First-principles data

## amorphous SiCN:H dielectric whose H atomic fraction is 39% (represented by Si36N22C28H54), reaction Si-N + HBr → Si-Br + H-N of one molecule with one Si-N bond, at one 1.77 Å bond picked as typical, with the attacked Si bonded to 1 N and 3 C, and the leaving N to 3 Si at angles of 113° and 119° to the bond, before the molecule comes
r2SCAN+rVV10 results
remark: the glass is a bond-switching model
Bader charge of the attacked Si: 2.87 e
Bader charge of the leaving N: -2.33 e

## a-SiO2 (1 OH per 6 Si, Si36O75H6 supercell), reaction Si-OH + NH3 → Si-NH2 + H2O of one molecule with one Si-OH bond, at one 1.61 Å bond picked for a low transition state, with the attacked Si bonded to 4 O, and the leaving O to 1 H and 1 Si at an angle of 125° to the bond, before the molecule comes
r2SCAN+rVV10 results
remark: the glass is a bond-switching model
Bader charge of the attacked Si: 3.26 e
Bader charge of the leaving O: -1.48 e

## fluorosilicate glass (SiOF) with 7% F (modelled as Si36F8O68), reaction Si-F + NH3 → Si-NH2 + HF of one molecule with one Si-F bond, at one 1.58 Å bond picked as typical, with the attacked Si bonded to F at 1.58, O at 1.60, O at 1.61 and O at 1.61 Å, and the leaving F to 1 Si, with the molecule beside it, before it reacts
r2SCAN+rVV10 results
remark: the glass is a bond-switching model
Bader charge of the attacked Si: 3.28 e
Bader charge of the leaving F: -0.85 e
Bader charge of the molecule's N: -1.20 e
Bader charge of the transferred H: 0.40 e

## amorphous phase of Si2N2O, reaction Si-N + HF → Si-F + H-N of one molecule with one Si-N bond, at one 1.75 Å bond picked as typical, with the attacked Si bonded to 4 N, and the leaving N to 3 Si at angles of 109° and 121° to the bond, with the molecule beside it, before it reacts
r2SCAN+rVV10 results
remark: a learned potential made the glass
Bader charge of the attacked Si: 3.07 e
Bader charge of the leaving N: -2.27 e
Bader charge of the molecule's F: -0.81 e
Bader charge of the transferred H: 0.76 e

## Si30C10O55H30 model of organosilicate glass (SiCOH) with a methyl-to-silicon ratio of 1:3, reaction Si-CH3 + HF → Si-F + CH4 of one molecule with one Si-CH3 bond, at one 1.84 Å bond picked as typical, with the attacked Si bonded to 3 O and 1 C, and the leaving C to 3 H and 1 Si at angles of 111°, 111° and 111° to the bond, with the molecule beside it, before it reacts
r2SCAN+rVV10 results
remark: the glass is a bond-switching model
Bader charge of the attacked Si: 3.16 e
Bader charge of the leaving C: -0.74 e
Bader charge of the molecule's F: -0.80 e
Bader charge of the transferred H: 0.76 e

## amorphous SiOCN containing 11 atomic percent hydrogen (modeled as Si40O40N18C10H14), reaction Si-O + H2 → Si-H + H-O of one molecule with one Si-O bond, at one 1.63 Å bond picked as typical, with the attacked Si bonded to 2 O, 1 N and 1 C, and the leaving O to 2 Si at an angle of 126° to the bond, at the transition state
r2SCAN+rVV10 results
remark: the glass is a bond-switching model; the attacked bond doesn't fully break
Bader charge of the attacked Si: 3.00 e
Bader charge of the leaving O: -1.54 e
Bader charge of the molecule's attacking H: -0.57 e
Bader charge of the transferred H: 0.51 e

## amorphous phase of Hf2Si2O5N2, reaction Si-N + NH3 → Si-NH2 + H-N of one molecule with one Si-N bond, at one 1.78 Å bond picked for a low transition state, with the attacked Si bonded to 2 O and 2 N, and the leaving N to 1 Si and 3 Hf at angles of 98°, 112° and 136° to the bond, at the transition state
r2SCAN+rVV10 results
remark: a learned potential made the glass; the highest of 2 saddles; a higher saddle may lie on the way
Bader charge of the attacked Si: 3.15 e
Bader charge of the leaving N: -1.88 e
Bader charge of the molecule's N: -1.45 e
Bader charge of the transferred H: 0.50 e

## hydrogenated amorphous silicon nitride (SiN:H) with 20% H (modelled as Si44N62H26), reaction Si-H + HBr → Si-Br + H2 of one molecule with one Si-H bond, at one 1.48 Å bond picked as typical, with the attacked Si bonded to 2 H and 2 N, and the leaving H to 1 Si, at the transition state
r2SCAN+rVV10 results
remark: the glass is a bond-switching model; other bonds change too
Bader charge of the attacked Si: 2.88 e
Bader charge of the leaving H: -0.34 e
Bader charge of the molecule's Br: -0.57 e
Bader charge of the transferred H: 0.20 e